Calculations on Ta2O5 (Pmmn, #59) ((100)-plane biaxial strain: +1%) with PBE (remark: doubtful) yield a hole effective mass (harmonic mean over directions) of 2.243 m0.

With PBEsol, we obtain for ordered In0.25Ga0.25Al0.5As0.25P0.5Sb0.25 (Pm, #6) (remark: doubtful: the gap is so narrow that the bands may be inverted) a hole effective mass (harmonic mean over directions) of 0.159 m0.

With PBEsol, we obtain for Mg4HfN4 (P-43m, #215) a hole effective mass (harmonic mean over directions) of 1.216 m0, a G_H of 75.04 GPa, an isotropic Young's modulus in the Voigt–Reuss–Hill (VRH) scheme of 190.4 GPa, a C11 of 244.1 GPa and a C12 of 83.95 GPa.

With r2SCAN, we obtain for B2 CsAu (at a pressure of 4 GPa) a hole effective mass (harmonic mean over directions) of 0.114 m0.

Calculations on InBN2 (R3m, #160) with rev-vdW-DF2 yield a hole effective mass (harmonic mean over directions) of 0.217 m0.

With LDA, we obtain for LaPbAlTiO6 (P42/mmc) a hole effective mass (harmonic mean over directions) of 0.885 m0.

Calculations on 4H diamond (C) with PBEsol yield a hole effective mass (harmonic mean over directions) of 0.475 m0. When C (diamond, Fd-3m) is measured, the hole mass is 0.75 m_e (298 K).

Calculations on Pb2HfSnO6 (P4/mmm, #123) with PBEsol (remark: doubtful) yield a hole effective mass (harmonic mean over directions) of 1.661 m0.